{"formula": "Zn2CaP2", "sg": "P-3m1", "experiment": "a = 4.038, c = 6.836 Å (CaAl2Si2 type, X-ray diffraction)", "xc": "DFT (PBEsol)", "density [g/cm³]": 4.171, "mean distance to the nearest neighbour [Å]": 2.506, "lattice constant a [Å]": 3.987, "lattice constant c [Å]": 6.732, "mean distance from the P site to its 4 nearest neighbours [Å]": 2.432}
{"formula": "Al3Mo", "sg": "Pm-3m", "xc": "DFT (PBEsol)", "density [g/cm³]": 4.927, "mean distance to the nearest neighbour [Å]": 2.762, "lattice constant a [Å]": 3.907, "mean distance from the Mo site to its 12 nearest neighbours [Å]": 2.762}